PBE run on C1 Hf2 N2 Ti1 (P3m1), P substituting for C, 1 in every 4 substituted finished: density of states within about 0.4 eV of the Fermi energy = 0.292 states/eV per atom
LDA run on V4 Zn5 (I4/mmm), In substituting for Zn (8-fold site), 10% In doping (remark: doubtful: the average over energy may be far from the value at the Fermi level itself, and can even change the other way) finished: density of states within about 0.4 eV of the Fermi energy = 0.619 states/eV per atom
PBE+D3(BJ) run on Au2Na (Fd-3m), As substituting for Na, 1 in 8 (remark: doubtful: the cell isn't fully relaxed) finished: density of states within about 0.4 eV of the Fermi energy = 0.283 states/eV per atom
PBEsol run on Co1 La2 Ni7 Zn2 (P-6m2) finished: density of states within about 0.4 eV of the Fermi energy = 0.884 states/eV per atom, spin polarization near EF = -30.44 %, largest single-site spin moment (m_max) = 1.141 μB, formation energy referenced to the P-6m2 phases of LaNi4Zn and LaCo4Zn = 13.34 meV per atom
PBEsol run on Al7 Cu1 (C2/m), neutral Al vacancy defect (site 4 of 4), 24-site supercell finished: density of states within about 0.4 eV of the Fermi energy = 0.405 states/eV per atom
PBEsol run on Al2 Mo3 Nb3 (Pmm2), Ge substituting for Al (site 1 of 2), 12.5% Ge doping (remark: doubtful) finished: density of states within about 0.4 eV of the Fermi energy = 0.767 states/eV per atom
PBEsol run on C5 Ta4 Zr1 (R-3m) finished: density of states within about 0.4 eV of the Fermi energy = 0.292 states/eV per atom
PBEsol run on Os1 P1 Ti1 (P31m), neutral Os vacancy defect, 27-site supercell finished: density of states within about 0.4 eV of the Fermi energy = 0.618 states/eV per atom
PBE run on rhombohedral Sb (R-3m) finished: density of states within about 0.4 eV of the Fermi energy = 0.186 states/eV per atom
PBE run on Mo1 Si6 W2 (Fmmm), neutral Si antisite on the W site, 27-site supercell finished: density of states within about 0.4 eV of the Fermi energy = 0.232 states/eV per atom
WC run on C1 N2 Nb3 (P-6m2), neutral C vacancy defect, 24-site supercell finished: density of states within about 0.4 eV of the Fermi energy = 0.335 states/eV per atom
PBEsol run on Ge7C (P3m1), neutral C-on-Ge antisite (site 3 of 7), 32-atom cell finished: density of states within about 0.4 eV of the Fermi energy = 0.160 states/eV per atom
LDA run on Co1 Ni1 Si2 (Pmn2_1), Zn substituting for Ni, 25% Zn doping finished: density of states within about 0.4 eV of the Fermi energy = 0.341 states/eV per atom
PBE run on ordered Ga0.5Al0.5 (Aem2) finished: density of states within about 0.4 eV of the Fermi energy = 0.217 states/eV per atom
PBE run on Mg3 Sr1 (P6_3/mmc) (remark: doubtful) finished: density of states within about 0.4 eV of the Fermi energy = 0.676 states/eV per atom
optB88-vdW run on Mo1 S2 Se2 Ta1 (P3m1), neutral Se antisite on the Mo site, 24-site supercell finished: density of states within about 0.4 eV of the Fermi energy = 0.499 states/eV per atom